Simulation summary

Task: estimate the DFT (r2SCAN) result for francium mercury fluoride (Fr₂HgF₆) in Fm3̄m, cubic.
Answer: total magnetic moment per atom 0.00 μB per atom

Q: What does r2SCAN+U give for Ag3FeCl2F6 in C2/m?
A: The total magnetic moment per atom is 0.26 μB per atom.

Task: estimate the DFT (r2SCAN) result for La4NiIr in C2/m.
Answer: total magnetic moment per atom 0.12 μB per atom

Task: estimate the r2SCAN+rVV10 result for KPuH₂Br₈ in P1̄, triclinic.
Answer: total magnetic moment per atom 0.00 μB per atom

Q: What does r2SCAN+U give for Mn₂Fe₃Sn(PO₄)₆ in P1, triclinic?
A: The total magnetic moment per atom is 0.39 μB per atom.

Task: estimate the DFT (r2SCAN) result for thallium cobalt niobium sulfide (TlCoNbS₃) in P2₁/m, monoclinic.
Answer: total magnetic moment per atom 0.00 μB per atom

Q: What does r2SCAN+rVV10 give for K₂PuCl₄F₂ in C2/m, monoclinic?
A: The total magnetic moment per atom is 0.44 μB per atom.

Task: estimate the DFT (r2SCAN) result for scandium iron boride (ScFe₄B₄) in P2₁/m, monoclinic.
Answer: total magnetic moment per atom 0.39 μB per atom

Task: estimate the DFT (r2SCAN) result for Sc6AlSn in P4/mmm.
Answer: total magnetic moment per atom 0.55 μB per atom

Task: estimate the DFT (r2SCAN) result for lanthanum manganese silicide (La₂MnSi₂) in C2/m, monoclinic.
Answer: total magnetic moment per atom 0.00 μB per atom

Q: What does DFT (r2SCAN) give for Na3ScTi2Se6 in C2/m?
A: The total magnetic moment per atom is 0.00 μB per atom.

Q: What does DFT (r2SCAN) give for the Mn-Cu-Au compound MnCuAu₂ in I4/mmm, tetragonal?
A: The total magnetic moment per atom is 0.00 μB per atom.